According to r2SCAN+rVV10 with HSE06 band edges, interstitial H in GaSe2 (P1) has a donor level (0/+) above Ev of 0.72 eV, a donor level (0/+) below Ec of 0.88 eV, an acceptor level (−/0) above Ev of 1.14 eV and an acceptor level (−/0) below Ec of 0.46 eV.
At the r2SCAN with HSE06 band edges level, a Si_Al center in GaAl3N4 (Cm) (site 2a at 0.5 0 0.5) shows a donor level (0/+) above Ev of 4.84 eV and a donor level (0/+) below Ec of 0.05 eV.
According to DFT-r2SCAN, Bi2O2Te (I4/mmm) has a formation enthalpy of -0.95 eV per atom.
According to r2SCAN+U, the (001) surface of MgCo2(PO4)2 (P21/c) (ending in half a plane of Mg over O, from the bulk band edges) has an ionization potential of 6.91 eV.